{"compound": "CoInTeO6", "space_group": "P312", "system": "hole-type charge carriers", "method": "r2SCAN+U + SOC", "(PF/τ)_max (300 K) [×10¹⁰ W/(m K² s)]": 19, "(PF/τ)_max (600 K) [×10¹⁰ W/(m K² s)]": 32, "(PF/τ)_max (900 K) [×10¹⁰ W/(m K² s)]": 34}
{"compound": "xenotime holmium phosphate", "system": "electrons as charge carriers", "method": "hybrid DFT (HSE06)", "(PF/τ)_max (300 K) [×10¹⁰ W/(m K² s)]": 23, "(PF/τ)_max (600 K) [×10¹⁰ W/(m K² s)]": 53, "(PF/τ)_max (900 K) [×10¹⁰ W/(m K² s)]": 74}